We ran r2SCAN on tetragonal Mn$_4$AlSnGe (P4/nmm) and found that its mean atomic volume is 16 Å^3/atom. We ran r2SCAN+rVV10 on tetragonal GaP$_3$N$_6$ (P4$_3$2$_1$2) and found that its mean atomic volume is 11 Å^3/atom. When triclinic NaTaWN$_4$ (P$\bar{1}$) is calculated with r2SCAN+rVV10, the formation enthalpy is -0.8 eV/atom. We ran r2SCAN on GaSi5 (P-3m1) and found that its formation enthalpy is 0.0 eV/atom.